Computed values

r²SCAN gives WSi5C6 (space group C222) a minimum optical phonon frequency ω_min at the Γ point (imaginary modes negative) of 156.9 cm⁻¹.